Y2Zr2O7 (Fd-3m), +3.6% uniaxial strain along [001]; HSE06 hybrid DFT; average volume per atom: 13.3 Å³/atom
Ti2Nb2MoNi (P4mm, tetragonal), +3% (110) biaxial strain; DFT (PBEsol); calculated bandgap: 0.00 eV
Fr2PtH4 (I4/mmm, tetragonal); PET-MAD-S 1.6 (machine-learned potential); average volume per atom: 27.5 Å³/atom
TaTi3Si2 (Fmm2, orthorhombic); r2SCAN meta-GGA; formation energy: -0.71 eV atom⁻¹
La2VAlO6 (P4/mmm, tetragonal); DFT (PBEsol); K0: 206 GPa
HfSiGe2O8 (C2/m); MACE-MPA-0 (machine-learned potential) (remark: without LO-TO splitting); maximum zone-center phonon frequency (no LO-TO splitting): 812 cm⁻¹
HfNbCrN3 (C2/m); MS-PBEl (remark: not the ground state; doubtful: it includes the strain energy of another functional's geometry); ΔE vs. Imm2 order: -8.087 meV/atom
Cu2BaNb2O7 (I4/mmm, tetragonal); DFT-LDA; density of electronic states g(E) within roughly 0.4 eV on either side of the Fermi level: 0.532 states/eV per atom